| formula | space group | system | functional | result |
|---|---|---|---|---|
| Mg3Mn3V4O16 | R32 | (01-12) surface | r²SCAN+U | surface energy γ 1.05 J m⁻² |
| YCu3Ti4O12 | Im-3 | - | DFT-r2SCAN | density 5.43 g/cm3; E_hull (compound itself excluded from the hull) 32 meV atom⁻¹; atomization energy per atom 6.09 eV per atom; D(EF) 0.27 per eV per atom |
| Lu2TaS6 | P-31m | (10-12) surface | r²SCAN+D4 | electron work function 5.86 eV |
| Mo4GaB4 | P-4m2 | (001) surface | the study of adsorption in HSE06+D4 (starting from r²SCAN's structures) | energy change on oxygen adsorption using the HSE06 hybrid functional with Grimme's D4 dispersion 0.00 eV |
| MgTiTa2Mo2O12 | Cmmm | - | r²SCAN+rVV10 | maximum atomic magnetic moment μ_max 0.66 μB; magnetic polarization J 0.00 T; magnitude of the spin polarization at the Fermi level 0.00 %; ferromagnetic stabilization energy relative to the lowest competing magnetic order -29.3 meV per magnetic atom |
| MnAl2GeN4 | Pmn21 | - | DFT-r2SCAN | volume per atom 11.2 Å3/atom |
| Ti2OsIr2Ge2 | R3m | (0001) surface | DFT-r2SCAN | surface energy γ 1.58 J m⁻² |
| Bi5TiSi5BO21 | P1 | - | B3LYP | volume per atom 13.3 Å3/atom |